Relaxed structures from a DFT study of interstitial O near the interface of amorphous HfO2 on amorphous InGaZn4O7

They can include metastable forms and reference structures, such as a clean host or a free molecule. Learned potentials proposed many of the starting structures, and made any amorphous part.

A periodic cell (Ga22Hf80In22O315Zn88, charge -1, net moment 1 μB), relaxed in HSE06:
527
Lattice="11 11 0 -11 11 0 0 0 26.5684" pbc="T T T"
O -6.62 8.611 0.141
O 4.39 8.613 0.127
O -0.055 7.104 0.544
O -0.06 18.107 0.521
O 2.95 17.466 0.64
O 2.943 6.484 0.655
In 1.476 2.495 0.855
O -4.242 8.946 0.93
O 6.771 8.968 0.908
O -1.287 9.485 0.877
In 1.473 13.507 0.878
O -1.28 20.483 0.876
Zn -3.669 7.083 1.109
Zn 0.161 10.779 1.066
Zn -3.665 18.097 1.102
Zn 0.175 21.763 1.067
O -4.847 5.534 1.318
O -4.838 16.539 1.304
Zn 2.871 8.384 1.445
Zn -5.089 12.782 1.422
Zn 5.891 12.793 1.442
O 1.294 15.486 1.38
O 1.294 4.46 1.461
Zn -8.133 8.336 1.463
O -9.127 9.941 1.513
O 1.876 9.984 1.525
O -5.831 10.965 1.513
O 5.149 10.981 1.511
In -3.025 10.488 1.574
In 7.994 10.502 1.56
O -0.126 1.568 2.026
Zn 4.422 6.031 1.966
O -0.141 12.56 2.021
Zn 4.384 16.945 1.997
Zn -0.828 7.91 2.181
Zn -7.669 11.053 2.164
Zn 3.324 11.091 2.223
Zn -0.838 18.889 2.173
O -3.19 12.42 2.257
O 7.827 12.425 2.277
Zn -5.483 9.103 2.523
Zn 5.536 9.162 2.494
O -8.366 12.855 2.478
O 2.622 12.911 2.532
O -5.604 14.227 2.574
O 5.368 14.257 2.569
O -2.104 4.11 2.686
Zn -4.087 4.362 2.706
O -2.118 15.097 2.695
Zn -4.085 15.366 2.696
Ga -1.69 2.352 2.762
O -2.561 7.217 2.778
Ga -1.704 13.333 2.793
O -2.582 18.212 2.78
O -6.784 7.735 2.898
O 4.247 7.811 2.872
Zn 1.426 16.254 3.098
Zn 1.49 5.168 3.203
O 3.466 5.423 3.61
O -3.951 9.926 3.575
O 7.071 9.935 3.558
O 3.381 16.333 3.64
O 0.078 17.587 3.607
Zn 0.999 1.839 3.727
O 0.127 6.49 3.661
Zn 0.98 12.817 3.729
In -7.252 14.209 3.733
O -0.742 9.146 3.929
In 3.816 14.13 3.853
O -0.763 20.203 3.925
O -6.99 10.541 4.006
In -1.935 5.687 4.129
O 4.014 10.59 4.055
In -1.944 16.672 4.135
O 0.912 14.72 4.176
O 1.744 3.529 4.431
Zn -2.768 8.639 4.398
Zn 8.213 8.623 4.382
Zn -5.202 11.219 4.389
Zn 5.856 11.182 4.437
O -1.026 1.891 4.502
O -1.155 12.804 4.521
O -3.887 4.892 4.617
Ga 3.635 7.053 4.596
O 2.199 8.341 4.565
O -3.923 15.884 4.615
Ga 3.579 17.979 4.642
O 2.182 19.338 4.603
Zn 10.121 10.959 4.73
Ga 0.415 7.939 4.774
Zn -0.809 10.913 4.792
Ga 0.382 18.983 4.771
O 5.277 13.006 5.029
O -5.971 13.069 5.034
O -9.696 11.304 5.101
O 1.273 11.28 5.083
Ga -8.247 10.012 5.169
Ga 2.726 10.025 5.173
O 2.498 13.868 5.439
Zn -4.622 14.366 5.498
Zn 6.496 14.368 5.534
O -2.706 7.184 5.671
O -5.959 7.369 5.7
O 5.05 7.394 5.713
O -2.734 18.2 5.676
Zn 1.073 4.687 5.914
O -0.928 4.963 5.869
Zn 1.054 15.617 5.92
O -1.007 15.987 5.908
Zn -1.382 3.061 6.123
Zn -4.466 6.151 6.084
Zn -1.415 14.049 6.081
Zn -4.471 17.151 6.079
O -2.022 10.428 6.213
O 8.931 10.464 6.155
O 2.403 6.082 6.277
O 2.389 17.071 6.256
O -4.956 10.846 6.375
O 6.046 10.818 6.447
Ga 1.442 12.55 6.527
O 0.121 7.933 6.579
O 0.086 18.939 6.577
Ga 1.224 1.336 6.659
Zn -5.625 8.974 6.739
Zn 5.347 8.983 6.781
Zn -6.291 12.306 6.777
Zn 4.742 12.349 6.76
O -3.243 13.431 6.755
O 7.844 13.435 6.803
O 0.505 2.983 6.93
O -7.68 9.506 6.886
O 3.254 9.476 6.892
Ga -3.287 11.516 6.946
O -5.623 15.516 6.9
O 5.406 15.515 6.895
Ga 7.705 11.521 6.993
O 0.369 13.976 7.011
In -1.51 6.601 7.328
In -1.54 17.565 7.327
Zn -0.669 9.612 7.408
O -8.111 12.127 7.414
Zn -0.805 20.568 7.366
Zn 3.729 5.303 7.499
Zn 2.035 7.673 7.549
O 2.98 12.127 7.483
Zn 3.706 16.237 7.463
Zn 2.001 18.636 7.553
O 0.179 0.27 7.737
O 0.438 11.269 7.677
O -3.331 5.545 8.007
O -3.363 16.538 8.02
O 6.342 8.345 8.389
O -4.634 8.352 8.354
In -4.388 14.661 8.421
In 6.625 14.685 8.446
Ga -8.316 10.452 8.476
Ga 2.59 10.488 8.456
O -5.74 13.031 8.514
O 5.315 13.049 8.517
Zn 0.665 3.897 8.725
O -0.309 5.576 8.738
O -1.562 8.411 8.748
Zn 0.625 14.91 8.735
O -3.3 11.281 8.756
O 7.735 11.267 8.797
O -0.301 16.616 8.759
O 3.516 17.886 8.84
O -1.601 19.402 8.756
O 2.63 4.148 8.909
O 3.525 6.887 8.867
O 1.498 9.039 8.903
O 2.616 15.147 8.906
O 1.507 20.061 8.861
Zn -7.653 13.356 9.214
Zn 3.355 13.351 9.203
Ga 0.274 11.954 9.38
Ga 0.281 0.921 9.462
Zn -6.352 8.354 9.453
Zn 4.621 8.381 9.486
In -4.241 6.481 9.611
O -6.781 10.251 9.602
O 4.165 10.262 9.597
Zn -5.231 11.538 9.62
Zn 5.718 11.531 9.62
In -4.272 17.468 9.627
O -0.27 2.593 9.818
In 7.699 9.348 9.811
In -3.255 9.362 9.776
O -8.918 11.77 9.84
O -0.338 13.592 9.815
O 2.048 11.8 9.89
O 5.377 15.922 10.044
O -5.64 15.9 10.053
In -0.04 8.955 10.32
O -0.867 10.896 10.331
In -0.056 19.935 10.269
O 10.172 10.866 10.412
Zn -2.703 12.371 10.416
O -3.619 14.13 10.409
O 7.387 14.151 10.432
In 3.325 16.516 10.441
In 3.32 5.509 10.46
Ga -0.716 5.932 10.464
Zn 8.223 12.364 10.461
Ga -0.731 16.942 10.483
O -2.559 6.143 10.889
O -4.917 8.009 10.851
O 6.049 7.992 10.879
O -2.577 17.129 10.899
O 4.096 13.111 11.043
O 0.509 7.128 11.11
O -4.059 10.991 11.095
O 6.879 10.987 11.103
O -6.913 13.096 11.055
O 0.497 18.151 11.114
Zn -5.416 14.353 11.367
Zn 5.579 14.369 11.365
O -2.046 8.888 11.482
In -7.646 10.989 11.534
In 3.316 10.988 11.524
O -2.083 19.879 11.492
Zn -2.567 4.297 11.65
Zn -2.568 15.273 11.637
O -0.575 4.562 11.715
O -0.57 15.563 11.718
Zn -0.235 2.633 11.771
Zn -0.22 13.627 11.76
O -9.372 9.828 11.957
O 1.584 9.807 11.953
O 3.717 17.94 12.043
O 2.304 4.61 12.079
O 3.708 6.909 12.088
O 2.316 15.622 12.075
Zn 2.058 7.959 12.178
Zn -1.561 10.643 12.216
Zn 9.439 10.62 12.24
Zn 2.061 18.974 12.172
O -1.906 12.61 12.297
O 9.081 12.599 12.294
Zn -8.25 13.68 12.4
Zn 2.754 13.683 12.386
Zn -2.689 7.412 12.545
Ga -5.821 7.961 12.547
Ga 5.159 7.955 12.583
O -6.269 9.749 12.594
O 4.69 9.74 12.596
Zn -2.704 18.4 12.555
Zn -4.61 10.794 12.936
Zn 6.355 10.789 12.948
O 1.022 1.849 12.976
O 1.027 12.85 12.976
Zn 0.557 5.466 13.069
Zn 0.565 16.463 13.072
O -5.85 15.018 13.176
O 5.15 15.028 13.176
O -4.456 7.047 13.418
O 6.537 7.04 13.435
O -7.274 11.946 13.465
O 3.721 11.95 13.451
O -2.816 4.111 13.571
Zn 3.484 5.119 13.626
O -2.816 15.11 13.565
Zn 3.483 16.113 13.63
Zn -9.94 10.871 13.692
Zn 1.046 10.873 13.698
O 1.392 7.13 13.792
O -4.453 12.625 13.786
O 6.539 12.627 13.786
O 1.402 18.131 13.784
O -1.453 6.676 13.89
O -0.803 9.987 13.872
Ga -2.726 13.281 13.86
Ga 8.266 13.279 13.858
O -1.453 17.673 13.893
O -0.793 20.979 13.884
Zn -4.507 5.104 13.975
Zn -4.508 16.095 13.98
Zn -0.252 8.137 14.336
O -3.833 9.601 14.291
O 7.158 9.602 14.292
Zn -0.249 19.129 14.334
O 2.955 3.209 14.403
O 2.952 14.211 14.398
O -0.07 4.281 14.641
Zn -6.92 10.268 14.61
Zn 4.065 10.272 14.605
O -0.068 15.282 14.642
O -6.488 8.215 14.739
O 4.509 8.211 14.736
Hf -6.191 13.244 14.677
Hf 4.803 13.244 14.675
O -8.812 9.737 14.911
O 2.18 9.733 14.906
Hf 1.135 2.702 14.981
Hf 1.133 13.7 14.979
O -1.699 12.538 15.187
O 9.294 12.536 15.183
Hf -1.721 5.271 15.351
O 3.1 5.763 15.447
Hf 2.575 7.72 15.433
Hf -2.258 10.34 15.373
Hf 8.738 10.336 15.374
Hf -1.722 16.267 15.352
O 3.102 16.765 15.446
Hf 2.579 18.724 15.432
Hf -4.495 7.859 15.525
Hf 6.503 7.854 15.532
O -3.735 5.908 15.612
O -10.031 11.869 15.597
O 0.973 11.867 15.597
O -3.735 16.903 15.619
O -6.225 11.703 16.022
O 4.768 11.699 16.016
O -5.903 14.776 16.043
O 5.095 14.773 16.041
O -2.53 8.36 16.112
O -2.533 19.358 16.112
O -2.807 3.777 16.241
O 0.641 7.958 16.166
O -2.808 14.772 16.24
O 0.642 18.959 16.163
O -0.754 10.009 16.62
O -3.462 11.468 16.554
O 7.535 11.468 16.554
O -0.759 21.009 16.623
O 1.824 3.318 16.809
O 1.826 14.316 16.806
Hf -9.7 10.284 16.864
Hf 1.302 10.281 16.867
O -5.614 6.574 17.018
O 5.382 6.574 17.02
O -5.127 9.109 17.011
O 5.869 9.108 17.014
Hf 3.38 4.631 17.124
O -1.182 6.039 17.135
Hf 3.382 15.631 17.122
O -1.183 17.037 17.135
O -8.104 8.769 17.206
O 2.895 8.77 17.203
Hf -2.273 13.077 17.226
Hf 8.726 13.078 17.223
Hf -4.409 4.719 17.373
Hf -4.41 15.715 17.375
Hf -0.914 8.048 17.463
Hf -0.912 19.047 17.463
Hf -5.153 11.076 17.668
Hf 5.843 11.074 17.666
O -0.757 3.516 18.056
O -9.07 11.705 18.077
O 1.933 11.704 18.077
O -0.756 14.514 18.052
Hf -6.523 7.93 18.188
Hf 4.473 7.929 18.192
O -0.861 1.041 18.3
O 2.975 6.223 18.32
O -0.858 12.038 18.301
O -3.766 13.855 18.329
O 7.234 13.853 18.327
O 2.979 17.224 18.319
Hf 0.898 2.308 18.514
Hf 0.901 13.308 18.511
O -6.123 15.259 18.5
O 4.88 15.26 18.497
O 0.312 9.4 18.648
O 0.31 20.404 18.645
O -3.325 5.8 18.742
O -3.327 16.803 18.744
O -2.259 8.662 18.92
O -2.259 19.66 18.919
O -6.269 9.881 18.966
O 4.728 9.88 18.968
O -3.514 11.282 19.015
O 7.483 11.278 19.015
O 2.312 3.796 19.211
Hf -1.457 5.093 19.19
O -5.918 12.484 19.213
O 5.081 12.482 19.209
O 2.315 14.796 19.205
Hf -1.457 16.092 19.186
O 0.309 6.867 19.347
O 0.312 17.871 19.338
Hf -1.646 10.602 19.569
Hf 9.353 10.601 19.566
O -5.364 7.429 19.836
O 5.63 7.426 19.839
Hf 1.846 5.673 20.083
Hf -6.824 14.222 20.088
Hf 4.179 14.221 20.083
Hf 1.847 16.674 20.076
Hf -3.342 7.69 20.306
Hf 7.656 7.687 20.301
Hf -3.805 12.975 20.321
Hf 7.196 12.974 20.315
O -2.356 3.62 20.372
Hf 1.056 8.756 20.37
O -2.355 14.619 20.369
Hf 1.058 19.758 20.364
O 0.622 1.992 20.518
O 0.625 12.991 20.515
O 2.751 7.564 20.623
O -8.612 10.3 20.562
O 2.386 10.299 20.563
Hf -6.655 10.963 20.555
Hf 4.343 10.963 20.556
O 2.751 18.564 20.625
O -0.063 4.669 20.726
O -0.059 15.67 20.713
O -2.028 12.109 20.85
O 8.973 12.11 20.847
O -2.022 6.394 20.926
O -2.02 17.394 20.922
O -0.132 10.329 21.054
O -5.114 14.406 21.105
O 5.887 14.401 21.106
O -0.13 21.331 21.052
O 3.559 4.982 21.188
O -7.681 12.656 21.18
O 3.319 12.657 21.176
O 3.564 15.983 21.18
O -2.654 9.502 21.286
O 8.347 9.504 21.283
O -4.853 11.506 21.431
O 6.147 11.508 21.429
Hf -0.998 2.724 21.569
Hf -0.994 13.722 21.562
Hf -6.314 7.379 21.67
Hf 4.681 7.384 21.674
Hf -9.43 11.7 21.834
Hf 1.571 11.7 21.836
O -6.299 9.438 21.893
O 4.699 9.44 21.898
O -0.057 7.98 22.067
O -0.048 18.98 22.057
O -4.3 7.981 22.167
O 6.699 7.984 22.162
O 1.395 5.938 22.311
O 1.4 16.932 22.301
Hf -0.78 5.882 22.456
Hf -0.778 16.883 22.45
O -5.265 5.874 22.636
O 5.731 5.879 22.638
Hf -4.429 10.036 22.73
Hf 6.577 10.039 22.726
O -3.166 13.524 22.659
O 7.844 13.526 22.662
Hf -1.13 9.854 22.846
Hf -1.129 20.851 22.84
O -0.162 1.155 22.939
O -0.162 12.151 22.939
O 1.739 3.268 22.989
O -9.369 9.719 23.003
O 1.628 9.717 23.003
O 1.734 14.26 22.987
Hf -4.466 15.063 22.965
Hf 6.536 15.061 22.966
Hf 2.959 4.691 23.144
Hf 2.96 15.679 23.129
O -0.706 3.935 23.188
O -0.714 14.937 23.17
O -2.732 5.485 23.428
O 3.55 7.26 23.36
O -2.736 16.486 23.424
O 3.564 18.276 23.357
Hf 1.537 18.705 23.446
Hf 1.521 7.708 23.463
O -2.729 10.88 23.55
O 8.275 10.879 23.552
O -6.384 14.48 23.632
O 4.618 14.476 23.63
O -2.181 8.27 23.794
O -8.652 11.989 23.78
O 2.354 11.988 23.776
O -2.174 19.264 23.779
Hf -3.897 7.068 24.099
Hf -3.9 18.072 24.093
O -5.28 11.579 24.224
O 5.727 11.584 24.226
Hf 0.542 2.46 24.491
O -0.05 6.716 24.472
O -4.965 8.875 24.508
O 6.045 8.885 24.5
Hf 0.537 13.457 24.496
O -0.043 17.719 24.456
Hf 7.75 12.5 24.648
O -0.221 9.653 24.729
Hf -3.255 12.495 24.65
O -0.224 20.663 24.727
Hf -6.946 12.876 24.849
O 2.471 16.672 24.841
Zn -1.863 4.13 24.882
O 2.455 5.669 24.87
Hf 4.05 12.881 24.856
Zn -1.871 15.129 24.868
Hf -9.165 10.423 24.993
Hf 1.836 10.431 24.993
O -3.825 14.57 24.955
O 7.178 14.571 24.957
O -1.462 2.092 25.096
O -1.467 13.089 25.09
O -5.408 6.11 25.25
O 5.585 6.114 25.246
O 2.146 8.412 25.275
O 2.143 19.402 25.267
Hf -7.093 7.162 25.473
Hf 3.897 7.16 25.473
O 2.397 2.885 25.607
Hf -1.157 8.091 25.644
O 2.391 13.878 25.614
Hf -1.156 19.094 25.634
O -0.015 4.1 25.728
O -7.341 11.015 25.746
O 3.662 11.016 25.74
O -0.027 15.111 25.687
O -2.816 6.991 25.909
O -2.819 18.001 25.901
O 0.813 11.869 26.049
O 0.816 0.864 26.053
Hf -5.45 10.17 26.075
Hf 5.555 10.18 26.064
O -3.711 11.347 26.294
O 7.289 11.369 26.301
Zn -5.098 15.393 26.255
Zn 5.904 15.393 26.261
Hf 1.079 16.644 26.346
Hf 1.086 5.631 26.403
O -5.878 13.581 26.36
O 5.122 13.584 26.365
